Calculated properties

Within SCAN, AuGaAl (F-43m) ((001) plane strained biaxially by +4.5%, remaining dimensions unchanged) is found to have a density of states within about 0.2 eV of the Fermi level of 0.300 states/eV per atom and a mean Fermi velocity of 11.10 10⁵ m/s.

In₃AgSn (Cm) was studied in DFT-PBE, where its density of states within about 0.2 eV of the Fermi level equals 0.411 states/eV per atom.

La2CoMnO6 (Fm-3m) was studied in DFT-PBE (remark: doubtful), where its density of states within about 0.2 eV of the Fermi level equals 0.185 states/eV per atom and its spin polarisation near the Fermi level equals 20.26 %.

ZrHf₃Si₄ (Pmm2) (at 9 GPa) was studied in DFT-PBE, where its density of states within about 0.2 eV of the Fermi level equals 0.410 states/eV per atom.

Au₃Cu₃Sn₂ (P-6m2) ((0001) plane strained biaxially by +2%, remaining dimensions unchanged) was studied in DFT (LDA), where its density of states within about 0.2 eV of the Fermi level equals 0.278 states/eV per atom.

Within TPSS, MnFePtNi (Pmmm) (uniaxially strained by -3% along [100]) is found to have a density of states within about 0.2 eV of the Fermi level of 0.986 states/eV per atom, a spin polarisation near the Fermi level of -54.78 % and a largest spin moment on one atom of 3.428 μB.

Within WC, LaRu2P2 (I4/mmm) (+2.4% biaxial strain in the (110) plane) is found to have a density of states within about 0.2 eV of the Fermi level of 0.522 states/eV per atom, an energy relative to the unstrained cell of 16.18 meV/atom and a mean in-plane stress, positive in tension of 5.912 GPa.

Within DFT (LDA), Ni₃Sn₂Bi₂ (C2/m) (-2% biaxial strain parallel to (010)) (remark: doubtful: the k-mesh, or the interpolation on it, may be too coarse) is found to have a density of states within about 0.2 eV of the Fermi level of 0.429 states/eV per atom.

Within DFT (LDA), ScGaAl2As4 (I4/mmm) (on the lattice of ScInAl2As4) is found to have a density of states within about 0.2 eV of the Fermi level of 0.459 states/eV per atom.

Ag₆ZnAl (P4/mmm) (at the lattice parameters of Ag₆ZnIn) was studied in DFT-PBE (remark: doubtful: the k-mesh, or the interpolation on it, may be too coarse), where its density of states within about 0.2 eV of the Fermi level equals 0.317 states/eV per atom.

D022 TaAl₃ was studied in DFT (LDA), where its density of states within about 0.2 eV of the Fermi level equals 0.149 states/eV per atom.

Na₂ReMoO₆ (R-3) was studied in rSCAN, where its density of states within about 0.2 eV of the Fermi level equals 0.275 states/eV per atom.

CoNi₃ (Cmmm) (-1% biaxial strain parallel to (001)) was studied in vdW-DF-cx, where its density of states within about 0.2 eV of the Fermi level equals 1.373 states/eV per atom, its mean Fermi velocity equals 2.427 10⁵ m/s, its spin polarisation near the Fermi level equals -77.54 % and its largest spin moment on one atom equals 1.629 μB. As measured, unstrained CoNi3 (Fm-3m) has an ordered moment of 1.9 μB (for Co, neutron diffraction).

Ti₂NbTaSi₄ (Pmmm) (-0.8% biaxial strain parallel to (010)) was studied in DFT-PBEsol (remark: doubtful: the k-mesh, or the interpolation on it, may be too coarse), where its density of states within about 0.2 eV of the Fermi level equals 0.534 states/eV per atom.

Pt₃PdGeSi₃ (Pm) was studied in DFT-PBE, where its density of states within about 0.2 eV of the Fermi level equals 0.233 states/eV per atom.

Within DFT-PBE, VW₂CN₂ (P3m1) is found to have a density of states within about 0.2 eV of the Fermi level of 0.342 states/eV per atom.

Within DFT-PBE, CaCoNiP₂ (I-4m2) (+3.6% [001] uniaxial strain, lateral dimensions fixed) is found to have a density of states within about 0.2 eV of the Fermi level of 0.703 states/eV per atom, a spin polarisation near the Fermi level of -34.30 % and a largest spin moment on one atom of 0.667 μB.

Ag2NiSn (F-43m) (-0.5% uniaxial strain along [001]) was studied in DFT-PBE, where its density of states within about 0.2 eV of the Fermi level equals 0.456 states/eV per atom, its mean Fermi velocity equals 7.381 10⁵ m/s, its energy relative to the unstrained cell equals 0.052 meV/atom and its uniaxial stress, positive in tension equals -0.107 GPa.

Within DFT-r2SCAN, Ca₂CoAg (P4/mmm) is found to have a density of states within about 0.2 eV of the Fermi level of 0.733 states/eV per atom, a mean Fermi velocity of 2.674 10⁵ m/s, a spin polarisation near the Fermi level of -63.63 % and a largest spin moment on one atom of 1.486 μB.

MgTaInC (P-6m2) was studied in PBEsol+SOC, where its density of states within about 0.2 eV of the Fermi level equals 0.492 states/eV per atom.

Within DFT-PBE, TiPtSi₂ (Pmma) is found to have a density of states within about 0.2 eV of the Fermi level of 0.517 states/eV per atom.

Within DFT-PBEsol, HfNi₆Al (P4/mmm) (remark: doubtful) is found to have a density of states within about 0.2 eV of the Fermi level of 0.633 states/eV per atom.

Sr₂NbTiO₆ (P4/mmm) (sheared by +0.75% between the [110] and [001] axes) was studied in DFT-PBE, where its density of states within about 0.2 eV of the Fermi level equals 0.204 states/eV per atom, its energy relative to the unstrained cell equals 0.188 meV/atom and its shear stress equals 0.627 GPa.

Within DFT-PBE, VWN2 (R-3m) (on the lattice of TiWN2) is found to have a density of states within about 0.2 eV of the Fermi level of 0.920 states/eV per atom, a mean Fermi velocity of 3.618 10⁵ m/s, a spin polarisation near the Fermi level of 41.67 % and a largest spin moment on one atom of 1.212 μB.